bond scission of adsorbed BHF2 that gives BF2* and H* on iridium (100) by optB88-vdW//rev-vdW-DF2 (remark: the same calculation in rev-vdW-DF2 missed its lab check; no saddle, as the path falls straight to the products; a reactant or product has no intact minimum) => top of the proposed energy profile, with the gas-phase reactant as the zero of energy -0.18 eV